SevenNet-l3i5 (machine-learned potential) run on PtNi3GeSi3 in Pm finished: Hill shear modulus = 47.80 GPa, aggregate Young's modulus Y (VRH) = 130.1 GPa, Poisson's ratio (Voigt–Reuss–Hill average) = 0.361, longitudinal wave speed cL in a polycrystal = 5.160 km s⁻¹, speed of sound (shear waves, polycrystal) = 2.406 km s⁻¹, elastic Debye temperature θD = 340.6 K